When the band of the symmetric Zn-F stretch of F bonded to two Zn (mixed with the skeletal bend at Zn bonded to two F and two O; 4 modes per cell) on fluorinated wurtzite ZnO(10-10), with 11.9 F per nm² (1.3 nm² surface cell) is calculated with rev-vdW-DF2, the mean length of the stretching bonds is 1.955 Å.